DFT results

Formula	Space group	Functional	Electric field gradient V<sub>zz</sub> at Cl [×10²¹ V/m²]	EFG asymmetry parameter η at the Cl site	Magnitude of the Cl quadrupole coupling constant [MHz]	Highest-frequency Cl NQR line [MHz]
Tm(OH)<sub>2</sub>Cl	No. 11	r²SCAN+rVV10	-5.16	0.53	10.2	5.33